crystal; space group; case; functional; remark; result
tantalum tungsten carbide TaWC; No. 156; -; PBEsol; -; density of states within about 0.4 eV of the Fermi level 0.344 states/eV per atom
Al6PAs5; No. 6; neutral Al_i, 24-atom cell; PBEsol+D3(BJ); -; computed gap between filled and empty levels 0.000 eV
titanium selenide TiSe; No. 62; (100) facet, 6.4 Å film; PBEsol; doubtful: the cells may differ in a second way, such as a distortion that only some of them made, so their differences needn't come from the stated change; surface energy 1.4 J/m2
B1 TiC; -; (110) facet, 6.1 Å film; PBEsol; -; density of states within about 0.2 eV of the Fermi level 0.222 states/eV per atom
GeSiN2O; Cc; neutral N interstitial, 30-atom cell; r2SCAN; doubtful; computed widest gap near the Fermi level 2.149 eV
scandium aluminum indium oxide ScAlIn2O6; No. 146; -; r2SCAN0; doubtful: it includes the strain energy of another functional's geometry; energy of mixing from ScIn3O6 and ScAl3O6 in the R3 structure 35.34 meV/atom
Y4AsPSe3; No. 187; -; TPSS; doubtful: the cell and its end members may not have kept one structure; energy of mixing from Y4As2Se3 and Y4P2Se3 in the P-6m2 structure -7.165 meV/atom
B33 ZrNi; No. 63; (010) facet, 14.8 Å film; LDA; doubtful: it includes the strain energy of another functional's geometry; surface energy 1.9 J/m2